Simulation summary

Calculations on gold incorporated on the palladium sublattice (AuPd) in PdAl (#198) (1 in every 16 substituted) with DFT-PBEsol yield a N(E) within ~0.4 eV of EF of 0.211 states/eV per atom.
Calculations on CdSiPAs (I212121) with DFT-r2SCAN yield a cell parameter a of 5.762 Å, a unit cell dimension b of 5.843 Å and a cell parameter along the c axis of 10.71 Å.